Q: What does r²SCAN+D3(BJ) give for WNbS4 in Cm, no. 8 (-4.5% uniaxial strain along [010])?
A: The a is 12.30 Å, the unit-cell parameter b is 3.108 Å, the cell parameter along the c axis is 5.710 Å, the mass per unit volume is 6.252 g/cc, the average nearest-neighbor distance is 2.408 Å and the d_min(S–first shell) is 2.395 Å.

Task: estimate the DFT-PBEsol result for Re3O4 in R-3m, no. 166 (at 6 GPa).
Answer: a 5.134 Å, cell parameter along the c axis 18.67 Å, mass per unit volume 14.56 g/cc, average nearest-neighbor distance 2.040 Å, d_min(O–first shell) 1.971 Å and distance from oxygen to the furthest atom in its first coordination sphere 2.151 Å

Q: What does DFT-PBE give for W3MoO12 in R-3?
A: The a is 10.83 Å, the cell parameter along the c axis is 6.634 Å, the mass per unit volume is 6.201 g/cc and the average nearest-neighbor distance is 1.913 Å.

Task: estimate the DFT-PBEsol result for MoNbTiSi6 in P2, no. 3 (+2.4% biaxial strain in the (001) plane).
Answer: a 4.804 Å, unit-cell parameter b 6.649 Å, cell parameter along the c axis 4.694 Å, mass per unit volume 5.216 g/cc, average nearest-neighbor distance 2.578 Å and d_min(Nb–first shell) 2.633 Å

Q: What does DFT-PBE give for Zn3Cd3C2Te2 in Cmm2, no. 35 (+2.4% biaxial strain in the (001) plane)?
A: The a is 7.408 Å, the unit-cell parameter b is 8.526 Å, the cell parameter along the c axis is 6.756 Å, the mass per unit volume is 6.325 g/cc, the average nearest-neighbor distance is 2.340 Å and the d_min(Te–first shell) is 2.843 Å.

Q: What does DFT-PBEsol give for BST 50/50 (BaSrTi2O6) in Cm, no. 8?
A: The a is 5.593 Å, the unit-cell parameter b is 5.584 Å, the cell parameter along the c axis is 7.892 Å, the mass per unit volume is 5.615 g/cc, the average nearest-neighbor distance is 2.057 Å and the conventional unit cell angle β is 90.13 deg.

Q: What does PBE+D3(BJ) give for ReWSe4 in Cm, no. 8 (+0.8% biaxial strain in the (100) plane)?
A: The a is 12.93 Å, the unit-cell parameter b is 3.260 Å, the cell parameter along the c axis is 5.731 Å, the mass per unit volume is 9.545 g/cc, the average nearest-neighbor distance is 2.516 Å and the d_min(Re–first shell) is 2.493 Å.

Task: estimate the DFT-PBE result for a sheet of BiSbTe3.
Answer: a 4.368 Å, unit-cell parameter b 7.583 Å, average nearest-neighbor distance 3.065 Å and z_max − z_min of the atomic positions 7.530 Å

Task: estimate the DFT-PBE result for NbInS4 in Cmmm, no. 65 (at 6 GPa).
Answer: a 8.270 Å, unit-cell parameter b 8.597 Å, cell parameter along the c axis 3.587 Å, mass per unit volume 4.375 g/cc, average nearest-neighbor distance 2.428 Å and d_min(In–first shell) 2.492 Å

Task: estimate the DFT-r2SCAN result for Cu4ScY3 in Im-3m, no. 229 (+0.5% biaxial strain in the (111) plane).
Answer: a 6.834 Å, mass per unit volume 5.889 g/cc, average nearest-neighbor distance 2.941 Å, d_min(Sc–first shell) 2.941 Å, distance from scandium to the furthest atom in its first coordination sphere 2.965 Å and strain component in the direction normal to (111) -0.396 %

Q: What does PBE+U give for Cu3MnFe2O6 in P-1?
A: The a is 2.903 Å, the unit-cell parameter b is 5.757 Å and the cell parameter along the c axis is 8.087 Å.

Q: What does DFT-PBEsol give for Hf2PbBaO6 in P4/mmm, no. 123 (+1.5% biaxial strain in the (110) plane)?
A: The a is 4.141 Å, the cell parameter along the c axis is 8.383 Å, the mass per unit volume is 9.216 g/cc, the average nearest-neighbor distance is 2.239 Å, the d_min(Pb–first shell) is 2.890 Å and the distance from lead to the furthest atom in its first coordination sphere is 2.966 Å.